Computed values

| Formula | Space group | System | Method | Result |
|---|---|---|---|---|
| Fr2Te3 | Cmc21, #36 | (110) facet, 20.8-Å-thick slab | HSE06 hybrid DFT | calculated band gap Eg 1.45 eV |
| Pt2Te | P63/mmc, #194 | I on the Te site (I_Te), 1-in-8 replacement | rVV10 | density of states N(E) averaged over approximately EF ± 0.4 eV 0.480 states/eV per atom |
| Fr2PtI6 | - | (111) film, about 13 Å thick (on the ordered crystal's own axes) | DFT (PBEsol) | unit cell dimension a 8.045 Å; mean nearest-neighbour (NN) spacing 2.963 Å; separation of the outermost nuclei along the surface normal 9.663 Å |
| MgLu2TiO6 | P21/c, #14 | neutral Ti vacancy (V_Ti), 40-atom host supercell | AM05 | M_tot per cell 4 Bohr magnetons; maximum site-projected spin moment 0.583 Bohr magnetons |
| LaYbSeS2 | Cmc21 | - | DFT (PBEsol) | CBM effective mass 0.53 mₑ |
| La2HfZrPt2 | Ibam, #72 | (001) facet, 7.0-Å-thick slab | r2SCAN meta-GGA | E_surf 1.39 J m⁻² |
| RbLi2F3 | I4/mmm, #139 | (100) facet, 5.8-Å-thick slab | PET-MAD-S 1.6 (machine-learned potential) | E_surf 0.52 J m⁻² |
| Zr3Nb5C4N4 | P1, #1 | neutral Zr vacancy (V_Zr) (next to 4 C and 2 N), 32-atom host supercell | mTASK | density of states N(E) averaged over approximately EF ± 0.4 eV 0.300 states/eV per atom |